Computed values

## Ba₂CoI₆ (No. 12)
r²SCAN+rVV10 results
V/N: 38.2 Å^3/atom

## Ag₃Pt₅ (No. 166)
EAM (force field) results
remark: without LO-TO splitting
highest phonon wavenumber at q = 0 (without LO–TO splitting): 229 1/cm

## CoS₆V₂ (No. 12)
rVV10 results
⟨d⟩ from the Co site to its 6 NNs: 2.317 Å

## Zn3Al3Sb2AsSe3 (Cm)
HSE results
crystallographic density D_x: 4.568 g/cc
average nearest-neighbour interatomic distance: 2.486 Å
lattice parameter a: 7.206 Å
length of lattice vector b: 12.49 Å
lattice parameter c: 7.140 Å
angle β between the conventional lattice vectors a and c: 109.6 °